Calculated properties

| Compound | Symmetry | System | Method | Remark | Result |
|---|---|---|---|---|---|
| Ag4Zn5 | I4/mmm | - | AM05 | - | density of states within about 0.4 eV of the Fermi energy 0.235 states/eV per atom |
| YbCdSn | P-62m | - | DFT-PBEsol | - | mean atomic volume 24.8 A^3/atom |
| SrRh2B2 | Fddd | O substituting for B, 1 in 12 | DFT-HSE06 | - | substitutional energy 0.10 eV |
| SnLaMg₂Ge(100) surface | I4mm | 13.2 Å film | DFT-PBEsol | - | work function Φ 3.72 eV |
| Al3GaN4 | P3m1 | neutral Al vacancy (site 3 of 3), 32-atom cell, from the pure elements | PET-OMat-S (machine-learned potential) | - | formation energy 8.92 eV |
| sodium aurate(100) surface | Cmcm | 3.6 Å film | HISS | - | computed E_g (direct) 4.931 eV |
| EuCaPBr | P2/m | - | DFT-PBEsol | - | mean Eu–neighbor distance (6 nearest neighbors) 2.987 angstrom; mean Ca–neighbor distance (6 nearest neighbors) 2.991 angstrom |
| Hg5ZnSeTe5 | P1 | - | DFT-r2SCAN | - | cell length a 4.535 angstrom; b-axis lattice constant 9.087 angstrom; lattice constant c 10.21 angstrom |
| ZnHgCd₄Te₆ | R3 | bismuth substituting for tellurium (next to 4 Cd), 1 in 12 | PBE0 | - | computed energy gap between occupied and unoccupied states 0.000 eV |
| Cu₆NiPt | C2/m | - | MACE-MPA-0 (machine-learned potential) | - | lowest optical-branch frequency at the BZ center (negative for an imaginary mode) 87.22 cm^-1 |
| ordered Ga₀.₈Al₀.₂N | Imm2 | arsenic substituting for nitrogen (next to 4 Ga), 1 in 25 | DFT-r2SCAN | - | cell length a 3.194 angstrom; b-axis lattice constant 15.98 angstrom; lattice constant c 4.513 angstrom; average distance from the dopant site to its 4 nearest neighbors 2.261 angstrom; atomic volume change ΔΩ/Ω_0 3.039 % |
| Pt₃Ti₃Ge₂Si(100) surface | Imm2 | 4.2 Å film | TM | - | E_vac − E_CBM 4.13 eV |
| Ag₂Cr₂SbS₆(010) surface | C2/m | 16.1 Å film | HISS | - | magnetic moment 0.45 μB/atom |
| In₂Al₂NPAs₂ | Pmm2 | - | revTPSS | doubtful: it includes the strain energy of another functional's geometry | ΔH_f -0.23 eV atom⁻¹ |
| Sc2GaAlN4 | P1 | - | DFT-r2SCAN | - | cell length a 3.066 angstrom; b-axis lattice constant 5.308 angstrom; lattice constant c 5.330 angstrom; D_calc 4.917 g/cm3; mean nearest-neighbour distance 2.110 angstrom; mean Al–neighbor distance (6 nearest neighbors) 2.109 angstrom |
| Ta2IrGa3 | P63/mmc | neutral Ir vacancy, 36-atom cell | DFT-r2SCAN | doubtful: the result may have an error that comes from the set-up or the analysis | mean outward relaxation of the nearest neighbours around the defect -0.207 angstrom |
| Ga₆AuRu₅ | Immm | neutral gallium monovacancy (next to 1 Au, 6 Ga and 7 Ru), 24-atom cell | DFT-r2SCAN | - | density of states within about 0.4 eV of the Fermi energy 0.746 states/eV per atom |
| Sn₂MnSbO₈ | Cmmm | - | DFT (LDA) | - | density of states within about 0.4 eV of the Fermi energy 0.155 states/eV per atom; electron spin polarization in an energy window around E_F 89.54 %; largest local magnetic moment (spin contribution) 3.547 μB |
| Al₂Ti₄HfC₃ | R3m | - | optB86b-vdW | - | density of states within about 0.4 eV of the Fermi energy 0.360 states/eV per atom |
| FeHf₆Se₂ | P31m | neutral hafnium monovacancy (14-fold site), 27-atom cell | DFT-r2SCAN | - | density of states within about 0.4 eV of the Fermi energy 0.637 states/eV per atom |
| NiHf₄Ge(100) surface | I422 | 9.7 Å film | DFT-HSE06 | - | computed band gap 0.00 eV |
| Al₂Ni₂Co | - | (001)-oriented film, about 7 Å thick (on the ordered crystal's own axes), with Cu for the outermost Ni | HSE12s | - | computed band gap 0.00 eV |
| M-type gadolinium orthotantalate | - | titanium substituting for tantalum, 1 in 4 | DFT-HSE06 | doubtful: it includes the strain energy of another functional's geometry | substitutional energy 2.90 eV |
| ZnPt₂Ge₂(101̄0) surface | P3̄m1 | 11.2 Å film | PET-OMAD-S (machine-learned potential) | - | surface energy per unit area 1.27 J/m² |
| CdRbSbBr₃Cl₃ | P1 | - | DFT-PBEsol | - | bulk modulus B_0 13 GPa |
| CoNiCu2 | P3m1 | - | DFT-PBEsol | - | density of states within about 0.2 eV of the Fermi energy 0.902 states/eV per atom; avg. Fermi velocity v_F 3.186 10⁵ m/s; electron spin polarization in an energy window around E_F -61.39 %; Voigt–Reuss–Hill shear modulus 77.37 GPa; VRH Young's modulus 204.9 GPa; single-crystal elastic constant C11 313.2 GPa |
| orthorhombic MgSiN2 | Pna21 | Au substituting for Si, 12.5% Au | TASK | - | net spin magnetic moment per cell 3 μB; largest local magnetic moment (spin contribution) 0.767 μB |
| Pt₂Pd₃Co₄Fe | Pmmm | - | DFT-r2SCAN | - | magnetic moment 1.31 μB/atom |
| W2MoReS8 | Imm2 | Sb substituting for W, 1 in 4 | DFT-HSE06 | doubtful: it includes the strain energy of another functional's geometry | substitutional energy 5.74 eV |
| Pd₂PtFe₂Mn | P1̄ | - | DFT-r2SCAN | - | computed band gap 0.00 eV |
| K2CuIrH6 | P-3m1 | (11-20) surface, 11.3 Å film | DFT-PBEsol | - | surface energy per unit area 0.34 J/m² |
| Ni₂PdCoTe₆ | R3 | copper substituting for nickel (next to 1 Pd and 6 Te), 1 in 6 | GAM | - | density of states within about 0.4 eV of the Fermi energy 0.685 states/eV per atom |